Computed values

hexagonal ZrB₂ (P6/mmm), vacancy-mediated migration of Pd, Zr-site substitutional–vacancy pair, vacancy also on the Zr site
functional: PBEsol on r2SCAN geometries
remark: not checked against measurements; activation energies built on it missed their lab check
Em in the (001) plane: 4.59 eV
upper-bound activation energy for migration in three dimensions: 8.06 eV
E_saddle,max (solute hops) − E_min (solute–vacancy pair): 1.30 eV

4H-SiC (P6₃mc), point defect Cd_{Si}, 4H phase, h site of the Si sublattice, +1 charge state, spin moment 3 μB, excluding scattering by free carriers, isotropic average
functional: PBEsol (partly with r2SCAN force constants) + T-matrix and Boltzmann transport
remark: the same calculation in r2SCAN missed its lab check on dopants that give free carriers; the defect's scattering is probably a little low; leaves out scattering by the defect's spin or reorientation; from a small supercell, whose images affect the defect strongly; sensitive to a small gap between the defect's levels
concentration of defects at which the phonon thermal conductivity at room temperature falls by 10%: 1.2e+18 cm⁻³
concentration of defects at which the phonon thermal conductivity at room temperature falls by 50%: 3.8e+19 cm⁻³

gaseous SbCl3(py)⁻, doublet, in loosely held pieces, anion of: trichloro(pyridine)antimony
functional: ωB97X-D3(BJ)
minimum internuclear distance r_min(Sb–Cl): 2.370 Å
internuclear separation R(Sb–N): 6.248 Å

clean Si(001)-2×1 at an in-plane strain of −1.5%, neutral Bi atom on Si's site, A = 2.29 nm² per surface cell
functional: RPBE//r2SCAN+rVV10
remark: r2SCAN+rVV10 missed its lab check; may include the trapping of the dopant's carrier; the reference's carrier lies at the surface, so it depends on that one's depth
energy of the atom in the sixth layer relative to the ninth layer: -0.13 eV

tetragonal TaAs (I4₁md), free-standing 1.17 nm thick (001) film, thickness: 8 atomic layers, termination: asymmetric (Ta on top), top-side adsorbate: ordered N at 8.4 atoms/nm², temperature: 300 K, transport axis: in-plane <100> with the lower conductance
functional: PBEsol + non-self-consistent spin-orbit coupling on rescaled r2SCAN geometries
remark: not checked against measurements
ballistic Landauer conductance per width: 5.12 G₀/nm
ballistic conductance per unit area: 0.340 ×10¹⁵ S/m²
bulk-normalized ballistic conductance per area: 10.3
σ/σ_bulk (same constant τ): 8.93

GaAs, Sn_{Ga}–V_{Ga}, charge 0, spin 1, about Cs symmetry, nucleus: Sn with 4 As at 2.58 to 2.61 Å, part of the defect, 5.93 Å from the atom with the most spin
functional: PBEsol on HSE06 geometries
remark: probably depends on the cell's size
site spin magnetisation (Voronoi-cell integration): 0.007 electrons

F-43m InAs host with phosphorus incorporated at 3.12% of the arsenic lattice positions (5.6×10²⁰ cm⁻³), neutral dopants in a periodic supercell, lattice constants fixed at the undoped r2SCAN+rVV10 values, without SOC
functional: HSE06 on r2SCAN geometries
remark: not checked against measurements
relative conduction band velocity at EF assuming one electron per dopant (doped over undoped, with the dopant-array band-folding correction): 1
Bloch spectral weight of the unfolded CB where EF would lie if each dopant donated one electron: 100 %
P character of the CB (at EF for 1 e⁻ per dopant): 1.3 %
host CB weight on the substitution site before doping (at EF for one electron per dopant): 1.2 %

gaseous MgI(OH), name: hydroxoiodomagnesium
functional: binary-encounter-Bethe (BEB) theory on G0W0 levels//ωB97X-D3(BJ)
remark: not checked against measurements
total cross section for ionization by electron impact at 10 eV: 0.0352 Å²
total cross section for ionization by electron impact at 12 eV: 1.12 Å²
total cross section for ionization by electron impact at 15 eV: 3.15 Å²
total cross section for ionization by electron impact at 20 eV: 5.70 Å²
total cross section for ionization by electron impact at 30 eV: 8.62 Å²
total cross section for ionization by electron impact at 50 eV: 10.3 Å²

SiO₂(101) (α-cristobalite, 4.9 single silanols/nm²), band of the wag of CH2 bonded to two C (mixed with the bend of CH bonded to two C and Ir; C-C stretch of CH2 bonded to two C; the higher in wavenumber of 2 such; one mode per cell) at the reacting site after the step O-H* + Ir(MeCp)(chd) → O-Ir(chd)* + MeCpH (chd = 1,3-cyclohexadiene), in-plane cell area of 1.6 nm²
functional: r2SCAN+rVV10
remark: such values missed their lab check in r2SCAN+rVV10; the product may have lower forms
vibrational frequency in the harmonic approximation: 1351 1/cm
ω_harm (D in place of H): 1170 1/cm

cubic AlN (F-43m), interstitial Li at the intrinsic stacking fault on (111), charge state +1, relative to its most stable bulk site on the lower-energy side of the polar fault
functional: r2SCAN (VASP)
remark: not checked against measurements; uncertain by about 0.02 eV from the potential step across the fault
relative energy of the site coordinated by 3 N, 1.1 Å from the fault centre towards the anion-terminated face: 0.759 eV
site energy at 1.4 Å from the fault center toward the cation face, next to 3 N: 0.508 eV
site energy E_site for a position adjacent to 4 Al and 6 N, offset 3.5 Å from the middle of the fault toward the cation-polar face: 1.565 eV
relative energy of the site coordinated by 4 N, 3.5 Å from the fault centre towards the anion-terminated face: 0.507 eV
site energy at 4.1 Å from the fault center toward the cation face, next to 4 N: 0.001 eV
E_site (4.1 Å from the fault midplane toward the anion face, neighbors: 4 Al + 6 N): 2.068 eV

amorphous Ga-Zn mixed oxide with a molar Ga-to-Zn ratio of 1:1, Ga atom (bonded to 4 O; 3.91 Å from the defect) at an O vacancy holding two H (charge 0; as two H on metals; the missing O was bonded to 2 Ga and 1 Zn; nearest metals Ga at 1.7 Å, Ga at 2.9 Å, Ga at 3.1 Å, Zn at 3.6 Å and Ga at 3.7 Å)
functional: DFT (r2SCAN)
remark: such values missed their lab check; a learned potential made the glass; includes a lasting rearrangement of the glass
⁷¹Ga C_Q: -12.1 MHz
quadrupolar asymmetry: 0.30

indium in place of an titanium atom in amorphous Ti₃₈B₂₅N₃₇, sample mean, one value per site
functional: DFT (r2SCAN)
remark: not checked against measurements; a learned potential made the glass; only 1 site gave a value; sites were chosen for an easy hop of the host's atom
binding energy of the solute–V_Ti pair at neighbouring sites (positive = bound): -0.03 eV
Ea(vacancy hop) − Ea(Ti self-hop), from barrier difference minus vacancy binding: -1.36 eV

third transition state (TS3) on the pathway in which HF₂⁻ attacks Sn(OH)₃-OSn(OH)₃ (a cluster representing SnO₂) in water and cleaves its Sn–O bond, 6 further explicit waters, etchant at 1 mol/L, a path on which the metal first binds the new group; at this point: H transfer
functional: ωB97M-V/SMD//B3LYP-D4
Wiberg bond order (WBO) of the tin–oxygen bond to the leaving group: 0.28
IAO net charge q(Sn) of the central atom: 2.00 e
leaving O atom charge (IAO): -0.75 e

ordered Hf₀.₅Zr₀.₅O₂ (Pc), F_{O}–Hᵢ, at an O site coordinated by 1 Hf and 2 Zr (mean distance 2.11 Å), magnetic moment 1 μB in charge state +1 and 0 μB in charge state 0, metastable configuration in charge state +1
functional: HISS
remark: one charge is never the lowest (negative U); such values missed their lab check
ΔE_rel at q = +1, initial geometry q = 0: 1.80 eV
Huang-Rhys parameter for charge state +1, from the relaxed geometry of charge state 0: 49
ħΩ (charge +1, +1/0 configuration coordinate): 34 meV
ΔE_rel at q = 0, initial geometry q = +1: 2.10 eV
Huang-Rhys parameter for charge state 0, from the relaxed geometry of charge state +1: 46
ħΩ (charge 0, +1/0 configuration coordinate): 42 meV

W (Pm-3n), S trapped at a vacancy, the lowest of the inequivalent W sites
functional: DFT (r2SCAN)
remark: not checked against measurements
log₁₀ cv for 50% S trapping at 100 °C (cv in vacancies per host atom): -76.9
log₁₀ cv for 50% S trapping at 400 °C (cv in vacancies per host atom): -43.0
log₁₀ cv for 50% S trapping at 800 °C (cv in vacancies per host atom): -27.2

GaP, point defect Mn_{Ga}, charge 0, spin 2, about C3v symmetry, nucleus: Ga with 4 P at 2.36 to 2.37 Å, 3.82 Å from the atom with the most spin, mean of 3 alike
functional: hybrid DFT (HSE06)
remark: the isotropic part lacks core polarization
⁶⁹Ga isotropic hyperfine coupling: 14.6 MHz
anisotropic part (A∥ − a_iso)/2 of the ⁶⁹Ga hyperfine interaction: -0.37 MHz

(111) surface of bixbyite Y₂O₃, initially bare, after O→S exchange of 3.1 per square nanometre, surface area of 1.94 nm² per cell
functional: RPBE//r2SCAN+rVV10
vacuum-level shift ΔE_vac from the unmodified surface, with the slab-interior potential as reference: 1.78 eV

a-InGaZnO₄ at a low density of 5.24 g/cm³, O atom (bonded to 2 In and 1 Ga; 3.76 Å from the defect) at an O vacancy with one H 4.2 Å away (charge -1; as H on metal; the missing O was bonded to 2 In and 1 Zn; the metals nearest to the vacant site are In at 1.6 Å, In at 1.8 Å, Zn at 2.2 Å, Zn at 2.6 Å and In at 3.4 Å)
functional: HSE06 on r2SCAN geometries
remark: such values missed their lab check; a learned potential made the glass; metals trap two of the electrons, and in HSE06 such forms are almost never as stable as charge +1
¹⁷O quadrupole coupling constant (C_Q): 6.78 MHz

ligand dissociation step Al(CH₃CH(CH₂)CH₃)F_ads → AlF_ads + CH₃CH(CH₂)CH₃_ads on the Al-terminated Ni₂Al₃(10-11) slab
functional: harmonic transition-state theory on r2SCAN+rVV10//rev-vdW-DF2
remark: the same calculation in rev-vdW-DF2 missed its lab check on barriers
log10(k1/s⁻¹), forward step, T = 200 °C: 3.8
log10(k1/s⁻¹), forward step, T = 300 °C: 5.3
log10(k1/s⁻¹), forward step, T = 400 °C: 6.4
log10 of the backward rate constant in site⁻¹ s⁻¹ at 300 °C and unit coverages: 2.8

Si3N4 on the polar faces of GaN, N atom (bonded to 4 Si at 1.85 to 2.07 Å; 3.2 Å from the defect's centre; 5.5 Å into the amorphous Si3N4 from the interface at the N face (000-1) of GaN) at an N vacancy (charge +3; 3.7 Å into the amorphous Si3N4 from the interface at the Ga face (0001) of GaN) in a stack
functional: PBEsol ΔSCF on HSE06 geometries
remark: atoms' shifts narrowly missed their lab check; one small model of the interface; includes a wider rearrangement of the stack; a bond of the stack has broken; a lower structure may be missing
N 1s core-level shift (CLS) referenced to the same atom in the defect-free cell: 2.07 eV
initial-state component of the N 1s CLS vs. the same atom in the defect-free cell: 2.51 eV
final-state term of ΔEB(N 1s) relative to the same atom in the defect-free model: -0.44 eV

the reactant complex of the gas-phase ligand exchange Nb(CH3O)5 + Zn(C2H5)2 → Nb(C2H5)(CH3O)4 + Zn(C2H5)(CH3O), singlet
functional: ωB97X-D3(BJ)
distance between the Nb and O atoms whose bond is broken in the reaction: 1.98 Å
Mayer bond index of the Nb-O bond that the reaction cleaves: 0.70
distance between the Zn and C atoms whose bond is broken in the reaction: 2.03 Å
Mayer bond index of the Zn-C bond that the reaction cleaves: 0.78
Nb–C separation for the bond created by the reaction: 2.87 Å
bond order (Mayer) of the Nb–C bond formed on going from reactants to products: 0.23

otherwise bare GaN(10-10) surface with one Mg in the nearest same-type top site not bonded to the site, reaction CH3* + H* → CH4(g) (recombinative desorption) at two bonded surface atoms (Ga-CH3 and N-H), A = 1.32 nm² per surface cell
functional: rev-vdW-DF2//r2SCAN+rVV10
remark: not checked against measurements
reaction energy including product desorption: 1.33 eV
E_rxn, adsorbed final state, no desorption: 1.15 eV
desorption energy of the gaseous product: 0.18 eV

bare NiSi(010), in the setting Pnma, whose b is the shortest axis, surface Ni atom (bonded to 4 Si, and to Zr of the adsorbate; 0.1 Å below the adsorbate-free surface's top heavy atom) beside intact adsorbed Zr(NEtMe)4, coverage 0.44 per nm²
functional: RPBE ΔSCF on r2SCAN+rVV10 geometries
remark: its lab check passed, but had no case like this; the thin slab distorts; the surface is metastable, as it has a lower form; partly dissociated, with a bond stretched by over 18%
ΔBE(Ni 2p3/2) vs. the substrate peak: -0.62 eV

Ag-substituted polar orthorhombic HfO₂ with Ag on 6.25% of cation sites and 4.69% of the O sites vacant to compensate it, cell and ions relaxed to zero stress, single Hf₃₀Ag₂O₆₁ SQS cell, single-domain state, 1 along the long axis, 3 along P measured from the fluorite phase
functional: r2SCAN+rVV10
remark: not checked against measurements
C11: 316 GPa
C22: 370 GPa
C33: 389 GPa
C23: 131 GPa
C13: 123 GPa
C12: 150 GPa